Calculated properties

formula	space group	functional	result
copper zinc hafnium sulfide (Cu2ZnHfS4)	I-42m	DFT-r2SCAN	elastic modulus c11 102 GPa; elastic modulus c12 77.6 GPa; elastic modulus c13 68.3 GPa; elastic modulus c33 97.5 GPa; elastic modulus c44 25.4 GPa; elastic modulus c66 33.2 GPa
strontium calcium copper oxide (Sr3CaCu2O6)	Cm	r2SCAN and HSE06	elastic modulus c44 51.5 GPa; elastic modulus c55 53.1 GPa; elastic modulus c66 82.2 GPa; elastic modulus c15 19.6 GPa; elastic modulus c25 11.5 GPa; elastic modulus c35 -4.3 GPa
YSc3(BO3)4	R32	DFT-r2SCAN	elastic modulus c11 318 GPa; elastic modulus c12 152 GPa; elastic modulus c13 105 GPa; elastic modulus c33 198 GPa; elastic modulus c44 42.9 GPa; elastic modulus c14 32.6 GPa
scandium vanadium oxide (ScV2O6)	Cm	r2SCAN+U and HSE06	elastic modulus c11 235 GPa; elastic modulus c12 94.1 GPa; elastic modulus c13 94.3 GPa; elastic modulus c22 281 GPa; elastic modulus c23 97.3 GPa; elastic modulus c33 196 GPa